Compound	Space group	System	Functional	Remark	Result	expt.
SnPt3Te8	No. 10	(010) biaxial strain, ε∥ = -4.5%, ε⊥ = 0	TASK	-	mean density of states in a window of roughly ±0.4 eV centred on EF 0.295 states/eV per atom	-
HfPt2S2Se4	No. 156	pressurized to 1.5 GPa	HSE06+D3	-	lattice parameter along the a axis 3.652 Å; c-axis length 16.18 Å; ρ_calc 8.428 g/cm3; mean nearest-neighbour distance 2.491 Å; distance from sulfur to the closest atom in its first coordination shell 2.409 Å; maximum first-shell bond length around sulfur 2.520 Å	-
Sr2ErPt4Ga3	No. 115	-	SevenNet-l3i5 (machine-learned potential)	-	B0 91 GPa	-
tetragonal KNbO3	-	-	HSE06	-	lattice parameter along the a axis 3.955 Å; c-axis length 4.135 Å; ρ_calc 4.621 g/cm3; mean nearest-neighbour distance 2.078 Å; distance from oxygen to the closest atom in its first coordination shell 1.821 Å; maximum first-shell bond length around oxygen 1.987 Å	a = 3.997, c = 4.063 Å (tetragonal); KNbO3 (perovskite type): density 4.62 g/cm³ (X-ray cell volume)
NbSn2Se2Te4	P3m1	-	HSE06	doubtful: it includes the strain energy of another functional's geometry	E_f -0.17 eV per atom	-
RbZn2Br5	No. 5	-	PBEsol	-	E_f -1.23 eV per atom	-
Co2AgCu3	P4/mmm	-	PBEsol	doubtful: the cell is unstable against strain in DFT	elastic stiffness coefficient c44 85.64 GPa; Voigt-Reuss-Hill Poisson ratio ν_VRH 0.346; polycrystalline P-wave velocity 5.099 km s⁻¹; vt (polycrystal) 2.473 km s⁻¹; elastic Debye temperature θD 361.5 K	-
HfTaTi2O8	No. 12	at the lattice parameters of HfTaNb2O8	PBEsol	-	net spin moment 0.08 Bohr magnetons per atom	-